crystal, system, functional, remark, height of the first electrode layer above the film's outermost cations [angstrom], first-layer buckling of the electrode [angstrom], QTAIM charge per unit area on the closer half of the electrode [e/nm²], average net charge on the film's outermost hydrogen atoms from Bader analysis [e], average net charge on the film's outermost oxygen atoms from Bader analysis [e], z(outermost H) − z(outermost cations) in the film (z pointing outward) [angstrom]
CoSi2(001)/Pca2_1-Hf0.5Zr0.5O2(001)/CoSi2(001) junction in short circuit with Si termination of both electrodes, "8 cation planes thick, ordered alloy, fluorite-type CoSi2 strained to fit the film, abrupt single-domain model, polarization counted from cubic fluorite, with 1/2 H added for each outermost cation at its top interface, polarized toward the top interface, at the interface that the polarization points toward", r2SCAN+rVV10, not checked against measurements; the electrode is strained by up to 5.1%, 2.44, 0.26, 4.30, -0.73, -1.49, 1.01